According to PET-MAD-S 1.6 (machine-learned potential), neutral interstitial Te in ZnCd7Se5Te3 in Pm, no. 6 (relative to the pure elements, supercell of 32 atoms) has a formation energy of 1.89 eV.